Simulation summary

1. Sn2CdMgO6 [R3, rhombohedral], tantalum at the tin position (Ta(Sn)) (site 1 of 2), 1 of 8 replaced: PW91 theoretical widest gap near the Fermi level 1.866 eV, theoretical gap between filled and empty levels 0.000 eV